Computed values

We ran HSEsol on Li2MgCl4 (space group I-42m) and found that its computed smallest direct band-gap energy Eg,dir is 6.89 eV, its ρ is 1.81 g cm⁻³ and its energy relative to the most stable decomposition products is 61 meV atom⁻¹.